Calculated properties

Within rev-vdW-DF2, Cu3 cluster adsorbed on clean InP(110) (most stable configuration found, no reaction with the surface) (remark: the same calculation in r2SCAN+rVV10 missed its lab check; an atom lies within the surface; may include a change of the surface itself; includes the cost of raising sunken adatoms to the surface; the intact adatom is only metastable; rests on an intact structure that is metastable against reacting with the surface; a cluster reacted with the surface in this method; the flat form isn't level) is found to have an E$_{b}$/n relative to isolated adatoms (positive = attractive) of 0.47 eV.
Within rev-vdW-DF2, a supported Zn_5 cluster on a single layer of MoSe$_{2}$ (most stable configuration found, no reaction with the surface) (remark: the same calculation in r2SCAN+rVV10 missed its lab check; a larger cell may hold a lower, longer shape) is found to have an E$_{b}$/n relative to isolated adatoms (positive = attractive) of 0.17 eV, a reaction energy for cluster(N) → cluster(N−1) + isolated adatom, all adsorbed of 0.26 eV, an energy per metal atom referenced to the bulk phase of the metal of 0.78 eV, an average energy per atom needed to remove all atoms of the cluster from the surface to vacuum as free atoms of 0.33 eV and a ΔE of fission into supported clusters of size 3 and 2 of 0.35 eV.
Within r2SCAN+rVV10, cluster of 6 Mg atoms on Mo(110) (most stable configuration found, no reaction with the surface) (remark: this method missed its lab check; a larger cell may hold a lower, longer shape) is found to have an E$_{b}$/n relative to isolated adatoms (positive = attractive) of 0.13 eV, a reaction energy for cluster(N) → cluster(N−1) + isolated adatom, all adsorbed of 0.22 eV, an energy per metal atom referenced to the bulk phase of the metal of -0.63 eV, an average energy per atom needed to remove all atoms of the cluster from the surface to vacuum as free atoms of 2.45 eV, a ΔE of fission into supported clusters of size 4 and 2 of 0.36 eV and a ΔE of fission into supported clusters of size 3 and 3 of 0.35 eV.
Within HSE06+D3(BJ)//r2SCAN+rVV10, Ti_6/Si(100)-p(2×2), clean, asymmetric dimers (most stable configuration found, no reaction with the surface) (remark: the same calculation in r2SCAN+rVV10 missed its lab check; an atom lies within the surface; the intact adatom is only metastable; a larger cell may hold a lower, longer shape; rests on an intact structure that is metastable against reacting with the surface; the program warned about an electronic state; the flat form isn't level) is found to have an E$_{b}$/n relative to isolated adatoms (positive = attractive) of 0.16 eV.